Simulation summary

Calculations on C18H22NiO14 (P-1, No. 2) with r²SCAN+rVV10 yield a nickel 3d occupation number per atom of 8.2, an occupied Ni 3d band center relative to the valence band maximum of -1.01 eV, a hydrogen 1s occupation number per atom of 0.5, an occupied H 1s band center relative to the valence band maximum of -6.44 eV, a carbon 2p occupation number per atom of 2.6 and an occupied C 2p band center relative to the valence band maximum of -5.14 eV.
Calculations on CaRuSr (C2/m, No. 12) with r²SCAN+rVV10 yield a ruthenium 4d occupation number per atom of 7.7 and a band center ε_4d − EF of occupied Ru states of -2.17 eV.